First-principles data

When intermetallic FeNi5 (P-62m) is calculated with GGA-PBEsol, the net magnetic moment μ is 0.95 Bohr magnetons per atom.
When the calcium yttrium scandium oxide Ca2Y3ScO8 (Cm) is calculated with GGA-PBEsol, the average volume per atom is 13.3 Å^3/atom.